Crystal  System  Theory  Remark  Stable charge with the Fermi level at the VBM of Si [e]  Stable charge with the Fermi level at the CBM of Si [e]
vacant Si site near the boundary between Si3N4 and a Si(111) substrate  d = 4.6 Å into Si from interface 1, 4 bonded Si neighbours  hybrid DFT (HSE06)  one site in one model; shallow levels aren't counted; a nearby site is lower; a lower state of another sort isn't counted  1  -1
interstitial hydrogen near the interface between SiO2 and Si(110)  d = 1.3 Å from interface 1 into a-SiO2, bonding: 2 Si (q = +1), 1 Si (q = -1)  TASK  one site in one model; shallow levels aren't counted; its rebonding leaves an atom further out short of a bond; its depth differs with its charge  1  -1
V_N–F complex near the Si(001)/Si2N2O interface  0.2 Å from interface 1 on the Si side  HISS  one site in one model; shallow levels aren't counted  2  0.00
interstitial H near the interface of HfSiO4 on Si(001)  0.1 Å into the Si from interface 2, the lower (001) face of Si against HfSiO4, bonded to 1 O at charge +1, bonded to 1 Si at charge -1  DFT (r2SCAN)  one site in one model; shallow levels aren't counted; its rebonding leaves an atom further out short of a bond  1  -1
silicon vacancy near the interface of ZrO2/SiO2 on the (001) surface of Si  in Si, d = 1.7 Å from interface 1 (top Si(001) face/SiO2), site CN = 4 (Si)  TASK  one site in one model; shallow levels aren't counted; a nearby site is lower; a lower state of another sort isn't counted; the defect moves or rebonds away from this site; includes a wider rearrangement of the stack  1  -1
Si vacancy with added 3 H near the interface of Si4O5N2 on Si(001)  3.4 Å from interface 1 on the Si side  HISS  one site in one model; shallow levels aren't counted  1  -1